Calculated properties

NaCa4B3N6 (Im-3m) | PET-OMat-S (machine-learned potential) | atomic volume: 13.8 Å³ per atom
Sc2TeS (P63/mmc) | PBEsol | E_form: -1.68 eV per atom
PtTe (R-3m), -2.4% uniaxial strain along [1-100] | r2SCAN+D3(BJ) | lowest optical phonon frequency at Γ (imaginary shown as negative): 88.95 cm⁻¹
CoAuCu (P3m1) | r2SCAN+rVV10 | atomic volume: 13.6 Å³ per atom